InTiCo₂ [P4/mmm, No. 123] | r2SCAN | net spin moment 0.0 μB per atom
bromine pentafluoride [Cmc2₁, No. 36] | r2SCAN+rVV10 | net spin moment 0.0 μB per atom